Compound, Space group, System, Method, Remark, Result
otherwise H-terminated Si(110), -, "band of the twist of SiH2 bonded to Cl and Si (one mode per cell) at the reacting site after the step SiH2Cl2(g) → SiH2Cl* + Cl* (at two bonded surface atoms (bare Si and bare Si)), simulation cell of 1.3 nm²", GGA-PBEsol, the product may have lower forms, harmonic frequency ω 670 1/cm
α-Al2O3, "R-3c, No. 167", "Ga-H pair (Ga_{Al}–H_{i}), charge +1, C1 symmetry, local vibrational mode: the 2nd highest of 3, a bend or wag of H across its bond to O", PBEsol at r²SCAN's lattice, -, harmonic frequency ω 1269 1/cm
β-Si3N4(0001) with 6.0 NH2 and 6.0 NH per nm², -, "band of the antisymmetric Si-N stretch of N bonded to Hf and two Si (one mode per cell) at the reacting site before the step N-HfCl3* + NH3 → N-HfCl2(NH2)* + HCl (earlier: HfCl4 binds at N-H and loses Cl as HCl), 1.5 nm² cell", rev-vdW-DF2, such values missed their lab check in r2SCAN+rVV10, harmonic frequency ω 1014 1/cm
gaseous TiOF2⁻, -, "doublet, anion of: difluorooxotitanium", ωB97X-D3(BJ), -, harmonic normal-mode frequency no. 1 of 6 counted from the lowest 93 1/cm; harmonic normal-mode frequency no. 2 of 6 counted from the lowest 171 1/cm; harmonic normal-mode frequency no. 3 of 6 counted from the lowest 241 1/cm; harmonic normal-mode frequency no. 4 of 6 counted from the lowest 525 1/cm; harmonic normal-mode frequency no. 5 of 6 counted from the lowest 626 1/cm; harmonic normal-mode frequency no. 6 of 6 counted from the lowest 972 1/cm
monoclinic InGaZnO4, "P2/m, No. 10", "Al-O pair (Al_{Zn}–O_{i}), Ga and Zn ordered in rows, charge -1, C1 symmetry, local vibrational mode: the 2nd highest of 5 found about its light atoms", HSE06 at r²SCAN's lattice, "its lab check passed, but had no case like this; further local modes may be missing", harmonic frequency calculated in the 84-atom host supercell with one k-point 913 1/cm
α-quartz SiO2(10-10) with 7.6 vicinal silanols per nm², -, "band of the torsion of OH bonded to Si (mixed with the motion of the slab's own bonds; skeletal bend at Si bonded to four O; 5 modes per cell), simulation cell of 1.3 nm²", r²SCAN+rVV10, "such values missed their lab check in r2SCAN+rVV10; less sure, as it couples to atoms that were held", harmonic freq. (intensity-weighted avg.) 790 1/cm
4H-SiC, "P63mc, No. 186", "C self-interstitial, 4H polytype, charge 0, Cs symmetry, local vibrational mode: the 4th highest of 4, in a phonon gap", r²SCAN, "its lab check passed, but had no case like this; the ground state's spin is unsure", harmonic frequency ω 658 1/cm; vibrational frequency in the harmonic approximation with the defect's C labelled as ¹³C rather than ¹²C 654 1/cm
beta-Ga2O3, C2/m, "interstitial O next to interstitial O, charge +2, at a 3-fold site of O, C1 symmetry, local vibrational mode: the highest of 2, shared by the defect's O and O", RPBE at r²SCAN's lattice, "its lab check passed, but had no case like this", harmonic frequency ω 955 1/cm
gaseous TeS2⁻, -, "doublet, anion of: tellurium disulfide", ωB97X-D3(BJ), -, harmonic normal-mode frequency no. 1 of 3 counted from the lowest 154 1/cm; harmonic normal-mode frequency no. 2 of 3 counted from the lowest 448 1/cm; harmonic normal-mode frequency no. 3 of 3 counted from the lowest 451 1/cm
wurtzite GaN, "P63mc, No. 186", "F-F pair (F_{N}–F_{N}), charge +2, C1 symmetry, local vibrational mode: the highest of 2, in a phonon gap", RPBE at r²SCAN's lattice, "its lab check passed, but had no case like this", harmonic frequency ω 380 1/cm
gaseous NiOBr⁺, -, "triplet, rearranged, cation of: bromooxonickel", ωB97X-D3(BJ), -, harmonic normal-mode frequency no. 1 of 3 counted from the lowest 86 1/cm; harmonic normal-mode frequency no. 2 of 3 counted from the lowest 392 1/cm; harmonic normal-mode frequency no. 3 of 3 counted from the lowest 660 1/cm
gaseous OsS2⁺, -, "doublet, cation of: osmium disulfide", ωB97X-D3(BJ), -, harmonic normal-mode frequency no. 1 of 3 counted from the lowest 207 1/cm; harmonic normal-mode frequency no. 2 of 3 counted from the lowest 588 1/cm; harmonic normal-mode frequency no. 3 of 3 counted from the lowest 637 1/cm
"hydroxylated rutile SnO2(110), with 4.7 terminal OH and 4.7 bridging OH per nm²", -, "band of the O-H stretch of hydrogen-bonded OH bonded to two Sn (6 modes per cell), simulation cell of 1.3 nm²", rev-vdW-DF2, such values missed their lab check in r2SCAN+rVV10, harmonic freq. (intensity-weighted avg.) 2725 1/cm
monoclinic ZrO2, P21/c, "Sc on Zr's site next to interstitial H, charge 0, C1 symmetry, local vibrational mode: the highest of 3, mainly a stretch of O-H", PBEsol at r²SCAN's lattice, "rough, as the stretch pulls hard on its neighbours", harmonic frequency ω 3103 1/cm
gaseous GeF2Br, -, name: bromodifluorogermyl radical, ωB97X-D3(BJ), -, harmonic normal-mode frequency no. 1 of 6 counted from the lowest 138 1/cm; harmonic normal-mode frequency no. 2 of 6 counted from the lowest 177 1/cm; harmonic normal-mode frequency no. 3 of 6 counted from the lowest 238 1/cm; harmonic normal-mode frequency no. 4 of 6 counted from the lowest 320 1/cm; harmonic normal-mode frequency no. 5 of 6 counted from the lowest 706 1/cm; harmonic normal-mode frequency no. 6 of 6 counted from the lowest 715 1/cm
hafnon (HfSiO4), -, "Si antisite on the Hf site, charge 0, Cs symmetry, local vibrational mode: the highest of 4, mostly of atoms other than the defect's Si, in a phonon gap", HSE06 at r²SCAN's lattice, "its lab check passed, but had no case like this; the structure may be metastable in r2SCAN", harmonic frequency ω 852 1/cm
(2×1)-reconstructed Ge(100) surface with each dimer capped by one OH and one H and all OH on the same side of the row, -, "band of the umbrella of CH3 bonded to N (6 modes per cell) at the reacting site after the step O-H* + Hf(NMe2)4 → O-Hf(NMe2)3* + HNMe2, simulation cell of 1.3 nm²", rev-vdW-DF2, the product may have lower forms, harmonic freq. (intensity-weighted avg.) 1404 1/cm
AlN(0001) with three OH and one H2O per four surface Al atoms (one adsorbate on each), -, "band of the O-H stretch of weakly hydrogen-bonded OH bonded to Al (the lower in wavenumber of 2 such; 5 modes per cell), simulation cell of 1.0 nm²", GGA-PBEsol, the slab has an unscreened polarization field, harmonic freq. (intensity-weighted avg.) 3550 1/cm
clean Si0.25Ge0.75(001)-2×1, -, "band of the bend of SiH bonded to two Cl and Si (the lower in wavenumber of 2 such; one mode per cell) at the reacting site after the step SiH2Cl2(g) → SiHCl2* + H* (at the two atoms of one dimer (bare Si and bare Si)), simulation cell of 2.5 nm²", r²SCAN+rVV10, the product may have lower forms, harmonic frequency ω 743 1/cm; harmonic vibrational frequency upon H-to-D isotopic substitution 579 1/cm
A-type La2O3, -, "Ge-N pair (Ge_{La}–N_{O}), charge +2, at a 4-fold site of O, C1 symmetry, further mode above the host's phonon bands: the only one, largest on an O with 1 Ge, 3 La, 5 O and 1 N as neighbours", r²SCAN, further local modes may be missing, harmonic frequency ω 706 1/cm
bixbyite In2O3, -, "vacancy-H pair (V_{O}–H_{i}), charge +1, C1 symmetry, local vibrational mode: the 3rd highest of 3", RPBE at r²SCAN's lattice, the H fills the vacancy; may lie within the host's longitudinal optical band, harmonic frequency ω 663 1/cm
gaseous RuBr3⁺, -, "triplet, cation of: ruthenium tribromide", ωB97X-D3(BJ), a ground state's spin is unsure, harmonic normal-mode frequency no. 1 of 6 counted from the lowest 31 1/cm; harmonic normal-mode frequency no. 2 of 6 counted from the lowest 75 1/cm; harmonic normal-mode frequency no. 3 of 6 counted from the lowest 76 1/cm; harmonic normal-mode frequency no. 4 of 6 counted from the lowest 300 1/cm; harmonic normal-mode frequency no. 5 of 6 counted from the lowest 371 1/cm; harmonic normal-mode frequency no. 6 of 6 counted from the lowest 371 1/cm
"hydroxylated (-111)-oriented monoclinic HfO2 surface with 2.3 × 10¹⁴ terminal OH, 2.3 × 10¹⁴ bridging OH and 2.3 × 10¹⁴ H2O per cm²", -, "band of the bend of OH bonded to Hf (3 modes per cell), simulation cell of 1.3 nm²", r²SCAN+rVV10, such values missed their lab check in r2SCAN+rVV10, harmonic freq. (intensity-weighted avg.) 711 1/cm; harmonic vibrational frequency upon H-to-D isotopic substitution 540 1/cm
"GaAs(100)-(2×2), ending in As-S pairs", -, "band of the As-S stretch of S bonded to As and two Ga (mixed with the symmetric Ga-S stretch of S bonded to As and two Ga; one mode per cell), simulation cell of 1.3 nm²", rev-vdW-DF2, -, harmonic frequency ω 289 1/cm
"hydroxylated MgO(111), with 13.1 bridging OH per nm²", -, "band of the bend of OH bonded to three Mg and Mo (the higher in wavenumber of 2 such; one mode per cell) at the reacting site after the step O-H* + MoO2Cl2 → O-MoO2Cl* + HCl, simulation cell of 0.9 nm²", r²SCAN+rVV10, such values missed their lab check in r2SCAN+rVV10; the product may have lower forms, harmonic frequency ω 857 1/cm; harmonic vibrational frequency upon H-to-D isotopic substitution 612 1/cm
wurtzite ZnO, "P63mc, No. 186", "C on the O site, charge -1, Cs symmetry, local vibrational mode: the highest of 3, mainly a stretch of Zn-C", r²SCAN, "its lab check passed, but had no case like this", harmonic frequency ω 633 1/cm; vibrational frequency in the harmonic approximation with the defect's C labelled as ¹³C rather than ¹²C 613 1/cm
gaseous SbF2Cl, -, name: chlorodifluoroantimony, ωB97X-D3(BJ), -, harmonic normal-mode frequency no. 1 of 6 counted from the lowest 161 1/cm; harmonic normal-mode frequency no. 2 of 6 counted from the lowest 185 1/cm; harmonic normal-mode frequency no. 3 of 6 counted from the lowest 226 1/cm; harmonic normal-mode frequency no. 4 of 6 counted from the lowest 398 1/cm; harmonic normal-mode frequency no. 5 of 6 counted from the lowest 640 1/cm; harmonic normal-mode frequency no. 6 of 6 counted from the lowest 658 1/cm